compound	space group	case	theory	remark	result
monoclinic LiAg₃Cd₂Ge₂S₄Se₄	C2, #5	-	r2SCAN	-	calculated smallest direct gap 0.718 eV
trigonal Sc₂CI₂	P-3m1, #164	under biaxial strain of -1% in the (0001) plane	vdW-DF3-opt1	-	volume 22 Å³ per atom
Zr2TiZn3	P4/mmm	-	SevenNet-l3i5 (machine-learned potential)	doubtful: it relaxed to a cell whose proportions differ from the given one's by over 8%; without LO-TO splitting	highest zone-center phonon frequency 199 cm⁻¹
molysite (FeCl3)	R-3	-	rev-vdW-DF2	not the ground state	net magnetic moment 1.2 μB per atom
trigonal BiGaSO₆	P312, #149	-	DD-r2SCANH	-	calculated smallest direct gap 4.479 eV
Sc3Ag3MnSe8	R-3m	-	HSE06	-	calculated band gap 0.0 eV
monoclinic ReMoVSe₅Te	Cm, #8	sheared by +1.8% between the [010] and [100] axes	rev-vdW-DF2	-	calculated band gap 0.6 eV
tetragonal CsRb₂MnO₄ (cesium rubidium manganese oxide)	I-42m, #121	P = 1 GPa	rMS-RPBEl	-	net magnetic moment 0.2 μB per atom
rhombohedral Zr₄N₃ (zirconium nitride)	R3m, #160	under biaxial strain of -0.8% in the (0001) plane	LAK	doubtful: the average over energy may be far from the value at the Fermi level itself, and can even change the other way	density of states within about 0.2 eV of the Fermi level 0.641 states/eV per atom
monoclinic CuTi₂Te₄ (copper titanium telluride)	C2/m, #12	-	optB88-vdW	doubtful: it includes the strain energy of another functional's geometry	formation energy -0.5 eV per atom
orthorhombic Pd₃Al₅ intermetallic	Pmmm, #47	-	PBEsol+DMFT	-	largest lasting moment of a d shell in the paramagnet 0.007 μB; largest instantaneous moment of a d shell 0.711 μB; mass enhancement of the quasiparticles 1.005
Mo2C	Pbcn	+1.5% biaxial strain in the (100) plane	HSE06	-	density of states within about 0.4 eV of the Fermi level 0.417 states/eV per atom; energy relative to the unstrained cell 8.560 meV/atom; mean in-plane stress, positive in tension 7.498 GPa
orthorhombic CdZn₃S₃Se	Pmm2, #25	-	PET-OMAD-S (machine-learned potential)	-	shear modulus (Hill average) 27.47 GPa; Young's modulus (Hill average) 72.66 GPa; Poisson's ratio (Hill average) 0.323; longitudinal speed of sound in a polycrystal 4.715 km/s; transverse speed of sound in a polycrystal 2.413 km/s; elastic Debye temperature 290.4 K
tetragonal LaIr₂SnSi (lanthanum iridium tin silicide)	I4mm, #107	-	PBEsol	-	formation energy -0.8 eV per atom
alpha-tetrathiafulvalene (C₆H₄S₄)	-	under biaxial strain of +1.5% in the (001) plane	rVV10	doubtful	mean electron effective mass 1.68 electron masses
V8CrW	C2/m	-	MACE-MPA-0 (machine-learned potential)	without LO-TO splitting	highest zone-center phonon frequency 276 cm⁻¹